trigonal Zn₂CaAs₂ in P3̄m1 by RS-DDH -> computed electronic band gap 0.97 eV
ZrTiV2Si2 in P4mm by HSE06 -> density of electronic states g(E) within roughly 0.2 eV on either side of the Fermi level 0.391 states/eV per atom
ilmenite-type SnMgO₃ by PBEsol -> volume per atom 11.3 Å³/atom
monoclinic InLuO₂F₂ in Pc by r²SCAN+D4 -> E_form -3.23 eV per atom
tetragonal ZnAgPd₂ in P4/mmm by r²SCAN -> ρph(300 K) in the ab plane 2.717 μΩ·cm, c-axis electron-phonon resistivity at 300 K 2.893 μΩ·cm, λep 0.112, electronic MFP λe (T = 300 K) 46.59 nm
hexagonal InKO₂ in P6₃/mmc by SevenNet-l3i5 (machine-learned potential) -> E_form -1.59 eV per atom
monoclinic NaICl₂ in C2/c, (001) biaxial strain, ε = +2% by PBE0 -> computed minimum vertical band gap 3.447 eV, elastic strain energy 0.849 meV per atom, ⟨σ∥⟩ (tension positive) 0.198 GPa
monoclinic C₂ZnN₂S₂ in P2₁/c by rVV10 (remark: without LO-TO splitting) -> ω_max(Γ) 2083 cm⁻¹
hexagonal InScTe₂ in P6₃/mmc by LDA -> single-crystal elastic constant C33 83.11 GPa, single-crystal elastic constant C44 31.98 GPa, Voigt-Reuss-Hill Poisson ratio ν_VRH 0.237, longitudinal wave velocity of the polycrystalline aggregate 3.550 km/s, speed of sound (shear waves, polycrystal) 2.084 km/s, elastic-constant Debye temperature TD 225.6 K
tetragonal BiBaCs in P4/nmm by optB88-vdW -> computed electronic band gap 0.57 eV
orthorhombic Mo₅Cu in Cmmm, using the TiMo₅ cell parameters by PET-OMat-S (machine-learned potential) (remark: without LO-TO splitting) -> ω_max(Γ) 222 cm⁻¹
tetragonal ordered Sn₀.₅Si₀.₅Se₂ in I4̄ by DD-r²SCANH -> computed minimum vertical band gap 3.008 eV